r2SCAN gives TiVON (space group P4/mmm) an average volume per atom of 10 Å³/atom.

r2SCAN gives CaOs4B4 (space group P42/n, no. 86) an average volume per atom of 13 Å³/atom.

r2SCAN+rVV10 gives Sc2CoNi (space group Fm-3m, no. 225) a modulus of rigidity of 66 GPa and an E-modulus of 165 GPa.

HSE06 gives KBaInH6 (space group F-43m, no. 216) an enthalpy of formation of -0.2 eV per atom.